Simulation summary

A Bi substitutional on Ta (Bi_Ta) (site 1 of 2) in O11 Sr1 Ta4 (P6_322) (1 of 8 replaced) was studied in DFT-HSE06, where its calculated largest spacing between adjacent energy levels near the Fermi level equals 3.758 eV and its calculated electronic gap between occupied and empty levels equals 3.758 eV.

Within DFT-HSE06, a N substitutional on O (N_O) (site 1 of 3) in Mg5 O6 Zn1 (R32) (1 of 24 replaced) (remark: doubtful) is found to have a calculated largest spacing between adjacent energy levels near the Fermi level of 2.429 eV.